wurtzite zinc oxide, In_Zn–V_O center, defect charge of +1 by r²SCAN (remark: such values missed their lab check, which had only other elements) => initial-state Zn 2p core-level binding-energy shift relative to the perfect crystal, averaged over 3 atoms 2.4 Å from the defect center 1.41 eV, initial-state Zn 2p core-level binding energy shift relative to the pristine crystal for an atom 3.2 Å from the defect center 0.49 eV